Simulation summary

[r2SCAN meta-GGA] NiZnSi (Pmmm): formation energy per atom = -0.18 eV atom⁻¹
[HSE06 hybrid DFT] BaSrLuAsO₆ (F4̄3m): formation energy per atom = -2.70 eV atom⁻¹